Ta2Ni3Se8 (Pbam) by r²SCAN -> volume per atom 21.6 Å^3/atom
uranic oxide (Immm) by r²SCAN+D4 -> ΔH$_{f}$ -3.15 eV atom⁻¹ [experiment: UO3 (monoclinic): formation enthalpy = -1225 kJ/mol (298 K)]
Sr3Zn3As4 (I-43d) by r²SCAN+rVV10 -> static k value 27.4
AlKGe$_{2}$O$_{6}$ (P$\bar{3}$1m) by HSE06+D3 -> volume per atom 13.2 Å^3/atom